Calculated properties

| crystal | system | method | remark | transition level above valence band of GaAs (+1/0) [eV] | transition level below conduction band of GaAs (+1/0) [eV] | transition level above valence band of amorphous HfO2 (+1/0) [eV] | transition level below conduction band of amorphous HfO2 (+1/0) [eV] |
|---|---|---|---|---|---|---|---|
| interstitial H near the HfO<sub>2</sub>/GaAs(110) interface | 6.2 Å into the GaAs from interface 2, the lower (110) face of GaAs against HfO2, bonded to 1 As + 1 Ga at charge +1, bonded to 1 Ga at charge -1 | hybrid DFT (HSE06) | one site in one model; one charge is only metastable; its depth differs with its charge; this method missed its lab check | 1.26 | -0.01 | 4.44 | 1.11 |